monoclinic CoHgCuF<sub>6</sub> (No. 15) by r2SCAN+U -> distance between the nearest copper and fluorine atoms 1.91 Å, distance between the nearest cobalt and fluorine atoms 2.02 Å, distance between the nearest mercury and fluorine atoms 2.15 Å
triclinic Cu<sub>3</sub>Na<sub>2</sub>Ge<sub>4</sub>O<sub>12</sub> (No. 2) by r2SCAN -> CBM effective mass 3.30 m0